Calculated properties

Q: What does HSE06 on r2SCAN geometries give for an O atom (bonded to 1 In, 1 Ga and 1 Zn; 2.91 Å from the defect) at an O vacancy holding two H (charge 0; as two H on metals; the missing O was bonded to 1 Ga and 2 Zn; nearest metals Zn at 1.5 Å, Zn at 2.7 Å, Zn at 2.8 Å, Zn at 3.5 Å and Ga at 3.5 Å) in amorphous InGaZnO4 (remark: such values missed their lab check; a learned potential made the glass; the structure isn't a minimum in HSE06; includes a lasting rearrangement of the glass)?
A: The quadrupole coupling C_Q of ¹⁷O is 5.40 MHz.